Calculated properties

intermetallic Pd$_{2}$AuIn (space group Fm$\bar{3}$m), at 5 GPa
functional: DFT-LDA
DOS near E$_{F}$ (about ±0.2 eV): 0.364 states/eV per atom
avg. Fermi velocity v$_{F}$: 9.321 10⁵ m/s

hafnium tungsten carbide (HfWC$_{2}$) (space group R$\bar{3}$m)
functional: PW91
DOS near E$_{F}$ (about ±0.2 eV): 0.284 states/eV per atom
avg. Fermi velocity v$_{F}$: 6.008 10⁵ m/s

cubic LaCoO$_{3}$, at 5 GPa
functional: WC
DOS near E$_{F}$ (about ±0.2 eV): 0.823 states/eV per atom
spin polarization around the Fermi energy: -79.86 %

strontium calcium ruthenium oxide (SrCaRu$_{2}$O$_{6}$) (space group P4/mmm)
functional: GGA-PBE
remark: doubtful
DOS near E$_{F}$ (about ±0.2 eV): 0.404 states/eV per atom
spin polarization around the Fermi energy: -12.27 %

InAlNSb (space group P3m1)
functional: PBE+D3(BJ)
DOS near E$_{F}$ (about ±0.2 eV): 0.212 states/eV per atom

Si5C3 (space group Pm), -1% uniaxial strain along [100]
functional: rSCAN
DOS near E$_{F}$ (about ±0.2 eV): 0.120 states/eV per atom

intermetallic AuPd$_{3}$ (space group Pm$\bar{3}$m), on the lattice of AuCu3
functional: r²SCAN
remark: doubtful
DOS near E$_{F}$ (about ±0.2 eV): 0.991 states/eV per atom

iron nickel ruthenium silicide (FeNi$_{2}$RuSi$_{4}$) (space group Pm), at 6 GPa
functional: r²SCAN
DOS near E$_{F}$ (about ±0.2 eV): 0.330 states/eV per atom

Ru2PtNi (space group P4/mmm), on the lattice of Fe2PtNi
functional: RPBE
DOS near E$_{F}$ (about ±0.2 eV): 1.620 states/eV per atom
avg. Fermi velocity v$_{F}$: 3.089 10⁵ m/s
highest spin moment of any atom: 0.000 Bohr magnetons

Si (space group I4/mmm)
functional: DFT-LDA
DOS near E$_{F}$ (about ±0.2 eV): 0.391 states/eV per atom
avg. Fermi velocity v$_{F}$: 17.65 10⁵ m/s
total energy relative to the beta-tin structure: 183.6 meV/atom

RhCd2 (space group P4/mmm), +1.6% biaxial strain in the (001) plane
functional: WC
DOS near E$_{F}$ (about ±0.2 eV): 0.399 states/eV per atom
avg. Fermi velocity v$_{F}$: 6.939 10⁵ m/s
strain energy per atom: 4.542 meV/atom
average in-plane stress (tensile positive): 2.159 GPa

tantalum carbide (TaC) (space group P$\bar{6}$m2), on the lattice of TaN
functional: optB88-vdW
DOS near E$_{F}$ (about ±0.2 eV): 0.744 states/eV per atom
avg. Fermi velocity v$_{F}$: 4.017 10⁵ m/s